InPd₄Mn (C2/m) by r²SCAN → mean net atomic charge of Mn from Bader analysis 0.90 e, mean net atomic charge of Pd from Bader analysis -0.40 e, mean net atomic charge of In from Bader analysis 0.70 e
Sn₃Ni₁₂Mn (P4/mmm) by r²SCAN → mean net atomic charge of Mn from Bader analysis 0.69 e, mean net atomic charge of Ni from Bader analysis -0.20 e, mean net atomic charge of Sn from Bader analysis 0.57 e
Y2TiPd9 (P4/mmm) by r²SCAN → mean net atomic charge of Y from Bader analysis 1.73 e, mean net atomic charge of Ti from Bader analysis 1.59 e, mean net atomic charge of Pd from Bader analysis -0.56 e
YRhAl2 (Cmcm) by r²SCAN → mean net atomic charge of Y from Bader analysis 1.65 e, mean net atomic charge of Rh from Bader analysis -3.63 e, mean net atomic charge of Al from Bader analysis 0.99 e
Sn₅Na (P4̄2₁m) by r²SCAN → mean net atomic charge of Na from Bader analysis 0.83 e, mean net atomic charge of Sn from Bader analysis -0.17 e
Mg₇Y (P6̄m2) by r²SCAN → mean net atomic charge of Y from Bader analysis -1.80 e, mean net atomic charge of Mg from Bader analysis 0.26 e
Ga₃Co₄Nb (R3̄m) by r²SCAN → mean net atomic charge of Nb from Bader analysis 1.11 e, mean net atomic charge of Co from Bader analysis -0.43 e, mean net atomic charge of Ga from Bader analysis 0.20 e
RuFe₃Y₂ (P6₃/mmc) by r²SCAN → mean net atomic charge of Y from Bader analysis 1.46 e, mean net atomic charge of Fe from Bader analysis -0.48 e, mean net atomic charge of Ru from Bader analysis -1.48 e